Within rev-vdW-DF2, the reaction CH3NC(CH3)NCH* + O* → CH3NC(CH3)NC* + OH* on Ir(111) is found to have a breaking C-H bond distance at the TS of 1.33 Å, a hydrogen-oxygen distance in the activated complex (bond being formed) of 1.28 Å, a modulus of the imaginary harmonic frequency of the transition structure on a rigid slab of 1468 cm-1, a Bader charge on the adsorbate in the transition state (net) of -0.87 e and a zero-point energy correction to the forward activation energy of -0.15 eV.
the CH3CH(CH3)NC(CH3)NC(CH2)CH3* → CH3C(CH2)NC(CH3)NC(CH3)CH3* + H* step on the Ni-terminated δ-Ni2Si(100) slab (axes b < a < c) was studied in rev-vdW-DF2, where its breaking C-H bond distance at the TS equals 1.59 Å, its modulus of the imaginary harmonic frequency of the transition structure on a rigid slab equals 728 cm-1, its Bader charge on the adsorbate in the transition state (net) equals -0.85 e and its zero-point energy correction to the forward activation energy equals -0.16 eV.
the reaction HCHO* → HCO* + H* on Al-terminated θ-CuAl2(001) was studied in rev-vdW-DF2, where its breaking C-H bond distance at the TS equals 2.08 Å, its modulus of the imaginary harmonic frequency of the transition structure on a rigid slab equals 378 cm-1, its Bader charge on the adsorbate in the transition state (net) equals -1.77 e and its zero-point energy correction to the forward activation energy equals -0.18 eV.
the reaction HCN* → CN* + H* on Co/Si-terminated CoSi2(110) was studied in rev-vdW-DF2, where its breaking C-H bond distance at the TS equals 1.75 Å, its modulus of the imaginary harmonic frequency of the transition structure on a rigid slab equals 663 cm-1, its Bader charge on the adsorbate in the transition state (net) equals -1.89 e and its zero-point energy correction to the forward activation energy equals -0.15 eV.
Within rev-vdW-DF2, CH3CHCH* → CH2CHCH* + H* on Al/Ni-terminated NiAl(110) is found to have a breaking C-H bond distance at the TS of 1.62 Å, a modulus of the imaginary harmonic frequency of the transition structure on a rigid slab of 876 cm-1, a Bader charge on the adsorbate in the transition state (net) of -1.22 e and a zero-point energy correction to the forward activation energy of -0.14 eV.
Within rev-vdW-DF2, the surface reaction CH3CH2NHCH3_ads → CH3CHNHCH3_ads + H_ads on single-crystal Ru(0001) is found to have a breaking C-H bond distance at the TS of 1.51 Å, a modulus of the imaginary harmonic frequency of the transition structure on a rigid slab of 931 cm-1, a Bader charge on the adsorbate in the transition state (net) of -0.03 e and a zero-point energy correction to the forward activation energy of -0.16 eV.
CH2NC* + O* -> CHNC* + OH* on Ni (111) was studied in rev-vdW-DF2, where its breaking C-H bond distance at the TS equals 1.46 Å, its hydrogen-oxygen distance in the activated complex (bond being formed) equals 1.25 Å, its modulus of the imaginary harmonic frequency of the transition structure on a rigid slab equals 1606 cm-1, its Bader charge on the adsorbate in the transition state (net) equals -1.32 e and its zero-point energy correction to the forward activation energy equals -0.17 eV.
Within rev-vdW-DF2, cyclo[CH2CH2CH2CHCH2CH2CHCH]* → cod* + H* on Rh(111) (cod: 1,5-cyclooctadiene) is found to have a breaking C-H bond distance at the TS of 1.19 Å, a modulus of the imaginary harmonic frequency of the transition structure on a rigid slab of 132 cm-1, a Bader charge on the adsorbate in the transition state (net) of -0.03 e and a zero-point energy correction to the forward activation energy of -0.03 eV.
H loss from CH2NH2* to give CHNH2* and H* on the Si-terminated (210) facet of HfSi (axis convention b < c < a) was studied in rev-vdW-DF2, where its breaking C-H bond distance at the TS equals 1.68 Å, its modulus of the imaginary harmonic frequency of the transition structure on a rigid slab equals 1048 cm-1, its Bader charge on the adsorbate in the transition state (net) equals -1.00 e and its zero-point energy correction to the forward activation energy equals -0.17 eV.
Within rev-vdW-DF2, CH3C(CH)CH2* → CH3C(CH)CH* + H* on Al/Rh-terminated RhAl(110) is found to have a breaking C-H bond distance at the TS of 1.70 Å, a modulus of the imaginary harmonic frequency of the transition structure on a rigid slab of 765 cm-1, a Bader charge on the adsorbate in the transition state (net) of -1.29 e and a zero-point energy correction to the forward activation energy of -0.14 eV.
the reaction CH4* → CH3* + H* on Si-terminated NbSi2(10-12) was studied in rev-vdW-DF2 (remark: the surface itself rearranges), where its breaking C-H bond distance at the TS equals 1.60 Å, its modulus of the imaginary harmonic frequency of the transition structure on a rigid slab equals 985 cm-1, its Bader charge on the adsorbate in the transition state (net) equals -0.46 e and its zero-point energy correction to the forward activation energy equals -0.12 eV.
Within rev-vdW-DF2, the reaction W(CH3)2* + O* → W(CH2)(CH3)* + OH* on W(110) is found to have a breaking C-H bond distance at the TS of 1.69 Å, a hydrogen-oxygen distance in the activated complex (bond being formed) of 1.15 Å, a modulus of the imaginary harmonic frequency of the transition structure on a rigid slab of 1002 cm-1, a Bader charge on the adsorbate in the transition state (net) of -1.48 e and a zero-point energy correction to the forward activation energy of -0.14 eV.
Within rev-vdW-DF2, the reaction CH2NC* + O* → CHNC* + OH* on Co(0001) is found to have a breaking C-H bond distance at the TS of 1.49 Å, a hydrogen-oxygen distance in the activated complex (bond being formed) of 1.25 Å, a modulus of the imaginary harmonic frequency of the transition structure on a rigid slab of 1553 cm-1, a Bader charge on the adsorbate in the transition state (net) of -1.55 e and a zero-point energy correction to the forward activation energy of -0.18 eV.
CHNH2* → CNH2* + H* on Ni/Si-terminated NiSi(111) was studied in rev-vdW-DF2, where its breaking C-H bond distance at the TS equals 1.62 Å, its modulus of the imaginary harmonic frequency of the transition structure on a rigid slab equals 949 cm-1, its Bader charge on the adsorbate in the transition state (net) equals -1.35 e and its zero-point energy correction to the forward activation energy equals -0.21 eV.
the formation of CH2C* and H* from CH3C* on the Mo/N-terminated β-Mo2N(001) slab was studied in rev-vdW-DF2, where its breaking C-H bond distance at the TS equals 1.71 Å, its modulus of the imaginary harmonic frequency of the transition structure on a rigid slab equals 745 cm-1, its Bader charge on the adsorbate in the transition state (net) equals -1.11 e and its zero-point energy correction to the forward activation energy equals -0.11 eV.
CH3CHCH(a) → CH2CHCH(a) + H(a) on the Si-terminated (10-12) face of TaSi2 was studied in rev-vdW-DF2, where its breaking C-H bond distance at the TS equals 1.68 Å, its modulus of the imaginary harmonic frequency of the transition structure on a rigid slab equals 775 cm-1, its Bader charge on the adsorbate in the transition state (net) equals -1.23 e and its zero-point energy correction to the forward activation energy equals -0.17 eV.
Within rev-vdW-DF2, the reaction Ru(acac)3* → Ru(CH3C(O)CC(CH3)O)(acac)2* + H* on Al-terminated RuAl(100) (acac: acetylacetonate) (remark: a much lower path may exist) is found to have a breaking C-H bond distance at the TS of 1.47 Å, a modulus of the imaginary harmonic frequency of the transition structure on a rigid slab of 1140 cm-1, a Bader charge on the adsorbate in the transition state (net) of -4.50 e and a zero-point energy correction to the forward activation energy of -0.24 eV.
CHCHCHCH(C)O* + O* -> CHCCHCH(C)O* + OH* on Mo (111) was studied in rev-vdW-DF2, where its breaking C-H bond distance at the TS equals 1.50 Å, its hydrogen-oxygen distance in the activated complex (bond being formed) equals 1.25 Å, its modulus of the imaginary harmonic frequency of the transition structure on a rigid slab equals 1542 cm-1, its Bader charge on the adsorbate in the transition state (net) equals -3.52 e and its zero-point energy correction to the forward activation energy equals -0.17 eV.
Within rev-vdW-DF2, C2H5(a) → C2H4(a) + H(a) on the Al-terminated (110) face of Al3Ta is found to have a breaking C-H bond distance at the TS of 1.97 Å, a modulus of the imaginary harmonic frequency of the transition structure on a rigid slab of 278 cm-1, a Bader charge on the adsorbate in the transition state (net) of -0.80 e and a zero-point energy correction to the forward activation energy of -0.15 eV.
Within rev-vdW-DF2, CH3CH* dissociation to CH2CH* + H* over the hexagonal MoSi2(10-11) surface with Si termination is found to have a breaking C-H bond distance at the TS of 1.59 Å, a modulus of the imaginary harmonic frequency of the transition structure on a rigid slab of 494 cm-1, a Bader charge on the adsorbate in the transition state (net) of -1.11 e and a zero-point energy correction to the forward activation energy of -0.14 eV.
Within rev-vdW-DF2, the surface reaction CHC(O)CHO_ads → CHC(O)CO_ads + H_ads on single-crystal Cu(111) is found to have a breaking C-H bond distance at the TS of 1.54 Å, a modulus of the imaginary harmonic frequency of the transition structure on a rigid slab of 581 cm-1, a Bader charge on the adsorbate in the transition state (net) of -0.78 e and a zero-point energy correction to the forward activation energy of -0.19 eV.
the dissociation of CH2* into CH* and H* on N-terminated ε-TaN(10-11) was studied in rev-vdW-DF2, where its breaking C-H bond distance at the TS equals 1.66 Å, its modulus of the imaginary harmonic frequency of the transition structure on a rigid slab equals 805 cm-1, its Bader charge on the adsorbate in the transition state (net) equals -1.22 e and its zero-point energy correction to the forward activation energy equals -0.09 eV.
Within rev-vdW-DF2, HCO(a) → CO(a) + H(a) on the Al-terminated (110) face of Al3Ti is found to have a breaking C-H bond distance at the TS of 1.45 Å, a modulus of the imaginary harmonic frequency of the transition structure on a rigid slab of 447 cm-1, a Bader charge on the adsorbate in the transition state (net) of -1.55 e and a zero-point energy correction to the forward activation energy of -0.14 eV.
Within rev-vdW-DF2, CH3* → CH2* + H* on Hf/N-terminated HfN(100) (remark: the program warned about an electronic state) is found to have a breaking C-H bond distance at the TS of 1.92 Å, a modulus of the imaginary harmonic frequency of the transition structure on a rigid slab of 729 cm-1, a Bader charge on the adsorbate in the transition state (net) of -1.07 e and a zero-point energy correction to the forward activation energy of -0.14 eV.